## Al<sub>4</sub>CO<sub>4</sub> (Cmc2<sub>1</sub>), Pt<sub>Al</sub> defect (site 1 of 3), 1 of 24 replaced
r2SCAN results
total spin magnetic moment of the cell: 1 μ_B
max. atomic spin moment m<sub>s</sub>: 0.367 μ_B